Computed values

compound & case & functional & remark & result \\
\hline
SnO$_2$ (P42/mnm) doped on the O site at an atomic ratio F/(F + O) = 1.56% (8.6×10²⁰ cm⁻³) & neutral dopants on a regular lattice, r2SCAN cell of the dopant-free crystal, SOC off & LAK on r2SCAN geometries & the same calculation in HSE06 missed its lab check & calculated bandgap shift of the undoped host with the same number of added electrons and a uniform compensating background -0.001 eV; optical bandgap increase of the undoped host with as many excess electrons in a homogeneous neutralizing background 1.239 eV; electron optical effective mass (undoped host, same electron concentration, jellium background) 0.381 m₀; unscreened plasma frequency of the undoped host with the same number of electrons in a jellium background 1.77 eV \\
Be-doped GaAs (F-43m, 6.9×10²⁰ cm⁻³, 3.12% of Ga sites substituted) & neutral dopants on a regular lattice, r2SCAN cell of the dopant-free crystal, SOC off & HSE06 on r2SCAN geometries & this method missed its lab check & calculated change in E$_g$ on adding as many holes to the undoped host in jellium -0.017 eV; absorption-edge upshift ΔE (undoped host + jellium, same hole concentration p) 0.424 eV; optical effective mass m*$_{opt}$ of the dopant-free host with as many holes and a uniform neutralizing background 0.401 m₀; ħω_p (unscreened, undoped host with jellium background, equal hole density) 1.54 eV \\
C-doped InAs (F-43m, 6.25% of As sites substituted, 1.1×10²¹ cm⁻³) & periodic doping, neutral charge state, lattice vectors held at pristine r2SCAN+rVV10 values, SOC off & DFT-r2SCAN & the same calculation in HSE06 missed its lab check & calculated change in E$_g$ on adding as many holes to the undoped host in jellium 0.021 eV; absorption-edge upshift ΔE (undoped host + jellium, same hole concentration p) 0.573 eV; optical effective mass m*$_{opt}$ of the dopant-free host with as many holes and a uniform neutralizing background 0.504 m₀; ħω_p (unscreened, undoped host with jellium background, equal hole density) 1.74 eV \\